DFT results

rev-vdW-DF2 gives OH adsorbed on the clean RuAl(110) surface (coverage 1.00 per nm², intact) (remark: the same calculation in r2SCAN+rVV10 missed its lab check) an E$_{slab}$+ads − E$_{slab}$ − E$_{ads}$,free of -3.83 eV.
ωB97M-V//r2SCAN+rVV10 predicts that HCl/InP(100)-(2×2), P dimers with one H apiece (coverage 0.72 per nm², intact) (remark: not checked against measurements) has an E$_{slab}$+ads − E$_{slab}$ − E$_{ads}$,free of -0.36 eV.
r2SCAN+rVV10 predicts that SF6 adsorbed on bare bixbyite Y2O3(111) (coverage 0.52 per nm², intact) (remark: not checked against measurements; at best metastable, as a reacted form is lower in r2SCAN+rVV10) has an E$_{slab}$+ads − E$_{slab}$ − E$_{ads}$,free of -0.49 eV.
RPBE-D3//r2SCAN+rVV10 gives CO adsorbate on a bare germanium (100) substrate, p(2×2) buckled-dimer surface (coverage 0.78 per nm², intact) (remark: the same calculation in r2SCAN+rVV10 missed its lab check) an E$_{slab}$+ads − E$_{slab}$ − E$_{ads}$,free of -0.53 eV.
r2SCAN+rVV10 predicts that Zr(NMe2)4 adsorbed on α-cristobalite SiO2(101) with 2.4 OSiMe3 and 2.4 OH per nm² (coverage 0.61 per nm², intact) (remark: not checked against measurements; one of several forms of this termination) has an E$_{slab}$+ads − E$_{slab}$ − E$_{ads}$,free of -0.85 eV.
rev-vdW-DF2//r2SCAN+rVV10 predicts that atomic N adsorbed on fluorinated wurtzite ZnO(10-10), with 11.9 F per nm² (coverage 0.75 per nm²) (remark: not checked against measurements; the surface is metastable, as it has a lower form; a bond of the surface opens) has an E$_{slab}$+ads − E$_{slab}$ − E$_{ads}$,free of -2.04 eV and an adsorption energy referenced to half a gas-phase N$_{2}$ molecule of 3.12 eV.
r2SCAN+rVV10 gives SiMe2(NMe2)2 adsorbed on bare Si0.5Ge0.5(100), with buckled dimers (p(2×2)) (coverage 0.82 per nm², intact) (remark: this method missed its lab check; one random arrangement of the alloy; at best metastable, as a reacted form is lower in r2SCAN+rVV10) an E$_{slab}$+ads − E$_{slab}$ − E$_{ads}$,free of -1.72 eV.
r2SCAN+rVV10//rev-vdW-DF2 predicts that SiHCl3 adsorbed on Co/Si-terminated CoSi(100) (remark: the same calculation in rev-vdW-DF2 missed its lab check; a pose with a barely broken bond is lower; some starts fell apart, so it may be short-lived; the slab's lower magnetic state isn't used) has a chemisorption or physisorption energy (negative if bound) of -1.27 eV and an energy of formation from HCl(g), SiH$_{4}$(g) and H$_{2}$(g) of -3.80 eV.
ωB97M-V//r2SCAN+rVV10 gives SiH$_{2}$Cl$_{2}$ on the bare surface of amorphous InGaZnO$_{4}$ (coverage 0.86 per nm², intact) (remark: not checked against measurements; one small patch, and a learned potential made the glass; at best metastable, as a reacted form is lower in r2SCAN+rVV10) an E$_{slab}$+ads − E$_{slab}$ − E$_{ads}$,free of -0.99 eV.
rev-vdW-DF2 gives SiI2 adsorbed on Si-terminated TaSi2(10-12) (remark: this method missed its lab check; some starts fell apart, so it may be short-lived) a chemisorption or physisorption energy (negative if bound) of -2.27 eV and an energy of formation from HI(g), SiH$_{4}$(g) and H$_{2}$(g) of -2.36 eV.
optB88-vdW//rev-vdW-DF2 gives the NH$_{3}$ adsorbate on Ir(111) precovered with acetylacetonate (acac) at an areal density of 1.9 nm⁻² (1.61 nm² cell, acac: acetylacetonate) (remark: the same calculation in rev-vdW-DF2 missed its lab check on clean surfaces) a chemisorption or physisorption energy (negative if bound) of -1.40 eV.
r2SCAN+rVV10 gives NEt3 adsorbed on bare RuO2(110) (coverage 0.85 per nm², intact) (remark: this method missed its lab check; the slab's magnetism is unchecked; the slab's magnetism is probably much exaggerated) an E$_{slab}$+ads − E$_{slab}$ − E$_{ads}$,free of -1.85 eV.
ωB97M-V//r2SCAN+rVV10 predicts that O2 adsorbed on GaN(0001), with OH on three in four of the top Ga atoms and H2O on the rest (coverage 0.95 per nm², intact) (remark: not checked against measurements; the slab has an unscreened polarization field; the surface is metastable, as it has a lower form) has an E$_{slab}$+ads − E$_{slab}$ − E$_{ads}$,free of -0.11 eV.
r2SCAN+rVV10 gives SF$_{4}$ adsorbed on the clean Rh(111) surface (coverage 1.01 per nm², intact) (remark: this method missed its lab check) an E$_{slab}$+ads − E$_{slab}$ − E$_{ads}$,free of -1.48 eV.
RPBE gives H adatom on clean Ag(111) (coverage 0.87 per nm²) (remark: the same calculation in r2SCAN+rVV10 missed its lab check) an E$_{slab}$+ads − E$_{slab}$ − E$_{ads}$,free of -1.96 eV and an adsorption energy referenced to half a gas-phase H$_{2}$ molecule of 0.33 eV.
rev-vdW-DF2 predicts that CH$_{3}$CCH adsorbed on the Ru (10-15) facet (remark: this method missed its lab check) has a chemisorption or physisorption energy (negative if bound) of -3.24 eV and a formation energy relative to CH$_{4}$(g) and H$_{2}$(g) of 1.59 eV.
r2SCAN+rVV10 gives Hf(NMe2)4 adsorbed on bare TiN(100) (coverage 0.86 per nm², intact) (remark: this method missed its lab check) an E$_{slab}$+ads − E$_{slab}$ − E$_{ads}$,free of -3.03 eV.
RPA+rSE@PBEsol//r2SCAN+rVV10 predicts that SiMe3(OMe) adsorbed on fluorinated α-Al2O3(0001), with 15.3 bridging F per nm² (coverage 0.73 per nm², intact) (remark: not checked against measurements) has an E$_{slab}$+ads − E$_{slab}$ − E$_{ads}$,free of -0.35 eV.
rev-vdW-DF2//r2SCAN+rVV10 gives clean α-MoO$_{3}$(010) with an adsorbed N atom (coverage 0.77 per nm²) (remark: not checked against measurements; at best metastable, as a reacted form is lower in r2SCAN+rVV10; a bond of the surface opens) an E$_{slab}$+ads − E$_{slab}$ − E$_{ads}$,free of -2.51 eV and an adsorption energy referenced to half a gas-phase N$_{2}$ molecule of 2.64 eV.
r2SCAN+rVV10//rev-vdW-DF2 predicts that CH$_{3}$F surface species on an Al$_{3}$Ta(110) slab with aluminum termination (remark: the same calculation in rev-vdW-DF2 missed its lab check) has a chemisorption or physisorption energy (negative if bound) of -0.33 eV and an energy of formation from CH$_{4}$(g), HF(g) and H$_{2}$(g) of 0.88 eV.
RPA@PBEsol//r2SCAN+rVV10 predicts that AlCl3 adsorbed on bare rutile SnO2(110) (coverage 0.78 per nm², intact) (remark: not checked against measurements; partly dissociated, with a bond stretched by over 18%; depends on the slab's thickness; counts from the monomer, though the vapour can be largely dimers) has an E$_{slab}$+ads − E$_{slab}$ − E$_{ads}$,free of -3.06 eV.
optB88-vdW//rev-vdW-DF2 predicts that surface-bound SiCl$_{3}$CH$_{3}$ on silicon-terminated C54-TiSi$_{2}$(111) (remark: the same calculation in rev-vdW-DF2 missed its lab check) has a chemisorption or physisorption energy (negative if bound) of -0.50 eV and a reaction energy of formation from gaseous CH$_{4}$, SiH$_{4}$, HCl and H$_{2}$ of -2.96 eV.
rev-vdW-DF2 predicts that ZrCp(NMe2)3 adsorbed on bare Co(0001) (coverage 0.68 per nm², intact) (remark: the same calculation in r2SCAN+rVV10 missed its lab check) has an E$_{slab}$+ads − E$_{slab}$ − E$_{ads}$,free of -1.99 eV.
rev-vdW-DF2 predicts that trimethylchlorosilane adsorbed on clean NiAl(110) (coverage 1.08 per nm², intact) (remark: the same calculation in r2SCAN+rVV10 missed its lab check) has an E$_{slab}$+ads − E$_{slab}$ − E$_{ads}$,free of -0.42 eV.
rev-vdW-DF2 predicts that acetic acid adsorbed on bare CoSi2(111), ending in a Si-Co-Si trilayer (coverage 0.91 per nm², intact) (remark: not checked against measurements; at best metastable, as a reacted form is lower in r2SCAN+rVV10) has an E$_{slab}$+ads − E$_{slab}$ − E$_{ads}$,free of -0.82 eV.
rev-vdW-DF2//r2SCAN+rVV10 predicts that NH$_{2}$ on the fully Si–H terminated Si(110) surface (coverage 0.80 per nm², intact) (remark: not checked against measurements; at best metastable, as a reacted form is lower in r2SCAN+rVV10; a bond of the surface opens) has an E$_{slab}$+ads − E$_{slab}$ − E$_{ads}$,free of -1.53 eV.
r2SCAN+rVV10 in VASP predicts that SiMe4 adsorbed on a free monolayer of h-BN (coverage 0.74 per nm², intact) (remark: not checked against measurements) has an E$_{slab}$+ads − E$_{slab}$ − E$_{ads}$,free of -0.32 eV.
HSE06-D3//r2SCAN+rVV10 gives SiCl$_{4}$ on free-standing monolayer MoS$_{2}$ with 1/16 of the top-layer S atoms removed (coverage 0.72 per nm², intact) (remark: not checked against measurements) an E$_{slab}$+ads − E$_{slab}$ − E$_{ads}$,free of -0.68 eV.
HSE06-D3//r2SCAN+rVV10 gives acetone adsorbed on bare monoclinic WO3(001) (coverage 0.92 per nm², intact) an E$_{slab}$+ads − E$_{slab}$ − E$_{ads}$,free of -1.19 eV.
rev-vdW-DF2//r2SCAN+rVV10 gives acetic acid adsorbed on chlorinated monoclinic HfO2(-111), with 2.3 terminal Cl and 6.9 bridging Cl per nm² (coverage 0.76 per nm², intact) (remark: not checked against measurements) an E$_{slab}$+ads − E$_{slab}$ − E$_{ads}$,free of -0.55 eV.
RPBE-D3//r2SCAN+rVV10 predicts that CHF$_{3}$ adsorbed on the fluorinated m-ZrO$_{2}$(-111) surface with a surface F density of 18.0 nm⁻² (coverage 0.75 per nm², intact) (remark: not checked against measurements; the surface is metastable, as it has a lower form) has an E$_{slab}$+ads − E$_{slab}$ − E$_{ads}$,free of -0.06 eV.
RPBE//rev-vdW-DF2 gives SiH3N(C(CH3)(NCH3))(CH3) adsorbed on Ni/Si-terminated NiSi(010) (axes b < a < c) (remark: the same calculation in rev-vdW-DF2 missed its lab check) a chemisorption or physisorption energy (negative if bound) of -0.50 eV and a reaction energy of formation from gaseous CH$_{4}$, NH$_{3}$, SiH$_{4}$ and H$_{2}$ of 4.77 eV.